Computed values

* the aqueous cleavage of the Si-N bond of Si(NH2)-NH at a corner of the cage Si4(NH)6, whose other corners bear H (a cluster model of silicon nitride) by HF2⁻, 3 further explicit waters, etchant at 1 mol/L, associative path: ωB97M-V/C-PCM//B3LYP-D4 (remark: this method missed its lab check; ωB97M-V's Si-N barriers are far below those from measured etch rates) Gibbs free energy barrier at 25 °C (largest rise from the reactants or any preceding minimum) 59.2 kJ mol⁻¹, log10 of the per-bond transition state theory rate in s⁻¹ at 25 °C in 1 M etchant 2.4
* the aqueous cleavage of the Si-O bond of Si(OPO(OH)2)(OSiH3)2-OSiH3 (a cluster model of SiO2) by HF2⁻, 3 further explicit waters, etchant at 1 mol/L, associative path: ωB97M-V/SMD//B3LYP-D4 (remark: this method missed its lab check) Gibbs free energy barrier at 25 °C (largest rise from the reactants or any preceding minimum) 27.1 kJ mol⁻¹, log10 of the per-bond transition state theory rate in s⁻¹ at 25 °C in 1 M etchant 8.0
* aqueous cleavage of the Si-O bond of SiF2-O in the ring SiF2O(SiH2O) (a cluster model of strained SiO2) by water, alternative associative route rather than the lowest found, in neat water with 3 additional explicit waters: ωB97M-V/SMD//B3LYP-D4 (remark: this method missed its lab check; rough, as a constrained structure stands in for a saddle) Gibbs free energy barrier at 25 °C (largest rise from the reactants or any preceding minimum) 27.2 kJ mol⁻¹
* reaction of the silicon oxynitride model cluster SiF3-OSi(NH2)3 with aqueous HF2⁻ to break the Si–O bond, associative alternative to the lowest reaction path identified, at 1 M etchant with 3 more explicit waters: LC-ωPBE-D3(BJ)/SMD//B3LYP-D4 (remark: this method missed its lab check; rough, as a constrained structure stands in for a saddle) Gibbs free energy barrier at 25 °C (largest rise from the reactants or any preceding minimum) 62.8 kJ mol⁻¹
* wet-etch step in which aqueous OH⁻ and N(CH3)4⁺ together break the Si-O bond of the SiO2 model Si(OH)2F-OSiH3, with 3 extra water molecules treated explicitly, 1 mol L⁻¹ preassembled etchant, via an associative pathway: r²SCAN-D4/SMD//B3LYP-D4 (remark: this method missed its lab check) Gibbs free energy barrier at 25 °C (largest rise from the reactants or any preceding minimum) 51.2 kJ mol⁻¹, log10 of the Eyring rate constant per bond (s⁻¹) at 25 °C and 1 M preassociated etchant 3.8
* aqueous Si-Ge scission with OH⁻ as the etching species (SiH2F-GeH3 cluster for SiGe), explicit solvation by 3 further H2O, 1 mol dm⁻³ etchant, by an associative mechanism: PBE0-D3(BJ)/SMD//B3LYP-D4 (remark: this method missed its lab check; rough, as its top isn't a saddle; ωB97M-V's barriers for Ge and SiGe are far above those from measured etch rates) Gibbs free energy barrier at 25 °C (largest rise from the reactants or any preceding minimum) 34.3 kJ mol⁻¹, log10 of the per-bond transition state theory rate in s⁻¹ at 25 °C in 1 M etchant 6.8
* Si–O bond scission by the OH⁻ ion in water for the SiH2(OH)–OSiH3 cluster model of hydrogen silsesquioxane (HSQ), explicit solvation by 3 further H2O, 1 mol dm⁻³ etchant, by an associative mechanism: PBE0-D3(BJ)/SMD//B3LYP-D4 (remark: this method missed its lab check) Gibbs free energy barrier at 25 °C (largest rise from the reactants or any preceding minimum) 48.7 kJ mol⁻¹, log10 of the per-bond transition state theory rate in s⁻¹ at 25 °C in 1 M etchant 4.3
* Si–O bond cleavage in Si(OSiH3)(OH)2-OSiH3 (a cluster model of SiO2) by aqueous NH2OH attacking through its O atom, explicit solvation by 3 further H2O, 1 mol dm⁻³ etchant, by an associative mechanism: ωB97M-V/C-PCM//B3LYP-D4 (remark: this method missed its lab check) Gibbs free energy barrier at 25 °C (largest rise from the reactants or any preceding minimum) 97.7 kJ mol⁻¹, log10 of the per-bond transition state theory rate in s⁻¹ at 25 °C in 1 M etchant -4.3
* aqueous Sc-O scission with OH⁻ as the etching species (ScF2(H2O)-OSc(OH)2(H2O) cluster for Sc2O3), with 3 extra water molecules treated explicitly, 1 mol L⁻¹ etchant, via hydrolysis: ωB97M-V/SMD//B3LYP-D4 (remark: this method missed its lab check; the metal has fewer neighbors than in many solids, so may react far more easily than its film; the metal may hold too few waters; ωB97M-V's barriers on metals are below measured ones; forms with a further bridge, which can be much lower, were left out) Gibbs free energy barrier at 25 °C (largest rise from the reactants or any preceding minimum) 55.1 kJ mol⁻¹, log10 of the per-bond transition state theory rate in s⁻¹ at 25 °C in 1 M etchant 3.1
* GeH2(SiH3)-SiH3 + HOCl reaction in water (Ge–Si bond oxidation, cluster model of SiGe), one-step oxidation, [etchant] = 1 M, 3 extra explicit H2O: LC-ωPBE-D3(BJ)/SMD//B3LYP-D4 (remark: this method missed its lab check; ωB97M-V's barriers for Ge and SiGe are far above those from measured etch rates) Gibbs free energy barrier at 25 °C (largest rise from the reactants or any preceding minimum) 118.5 kJ mol⁻¹, log10 of the per-bond transition state theory rate in s⁻¹ at 25 °C in 1 M etchant -8.0
* the aqueous cleavage of the Si-N bond of Si(OH)3-NHSiH3 (a cluster model of silicon nitride) by acetic acid, 3 further explicit waters, etchant at 1 mol/L, associative path: LC-ωPBE-D3(BJ)/SMD//B3LYP-D4 (remark: this method missed its lab check; ωB97M-V's Si-N barriers are far below those from measured etch rates) Gibbs free energy barrier at 25 °C (largest rise from the reactants or any preceding minimum) 51.5 kJ mol⁻¹, log10 of the per-bond transition state theory rate in s⁻¹ at 25 °C in 1 M etchant 3.8
* aqueous Si-O scission with the HF/H3O⁺ pair as the etchant (Si(OSiH3)2Cl-OSiH3 cluster for SiO2), with 3 extra water molecules treated explicitly, 1 mol L⁻¹ preassembled etchant, via an associative pathway: ωB97M-V/C-PCM//B3LYP-D4 (remark: this method missed its lab check) Gibbs free energy barrier at 25 °C (largest rise from the reactants or any preceding minimum) 86.0 kJ mol⁻¹, log10 of the Eyring rate constant per bond (s⁻¹) at 25 °C and 1 M preassociated etchant -2.3
* aqueous cleavage of the Si-O bond of Si(OH)3-OSiH3 (a cluster model of SiO2) by water (helped by acetic acid), explicit solvation by 3 further H2O, 1 mol dm⁻³ etchant, by an associative mechanism: ωB97M-V/C-PCM//B3LYP-D4 (remark: this method missed its lab check) Gibbs free energy barrier at 25 °C (largest rise from the reactants or any preceding minimum) 88.2 kJ mol⁻¹, log10 of the per-bond transition state theory rate in s⁻¹ at 25 °C in 1 M etchant -2.7
* the aqueous oxidation of the Si-H bond of Si(NH2)3-H (a cluster model of hydrogen-rich nitride or polysilazane) by H2O2, 3 further explicit waters, etchant at 1 mol/L, multistep oxidation: PBE0-D3(BJ)/SMD//B3LYP-D4 (remark: this method missed its lab check; probably overstates the barrier, as another protonated group would leave first) Gibbs free energy barrier at 25 °C (largest rise from the reactants or any preceding minimum) 64.1 kJ mol⁻¹, log10 of the per-bond transition state theory rate in s⁻¹ at 25 °C in 1 M etchant 1.6
* reaction of SiHF2-H with F⁻ in water that breaks the Si–H bond, explicit solvation by 3 further H2O, 1 mol dm⁻³ etchant, by an associative mechanism: ωB97M-V/SMD//B3LYP-D4 (remark: this method missed its lab check) Gibbs free energy barrier at 25 °C (largest rise from the reactants or any preceding minimum) 94.6 kJ mol⁻¹, log10 of the per-bond transition state theory rate in s⁻¹ at 25 °C in 1 M etchant -3.8, common logarithm of the per-bond second-order rate constant k2 in L mol⁻¹ s⁻¹ (Eyring theory, 25 °C, infinite dilution) -0.4
* HF-induced Ge-Ge bond breaking in Ge(GeH3)F2-GeH3 (a germanium cluster model) in water, 3 extra explicit H2O, [etchant] = 1 M, direct route, no adduct: LC-ωPBE-D3(BJ)/SMD//B3LYP-D4 (remark: this method missed its lab check; ωB97M-V's barriers for Ge and SiGe are far above those from measured etch rates) Gibbs free energy barrier at 25 °C (largest rise from the reactants or any preceding minimum) 162.7 kJ mol⁻¹, log10 of the per-bond transition state theory rate in s⁻¹ at 25 °C in 1 M etchant -15.7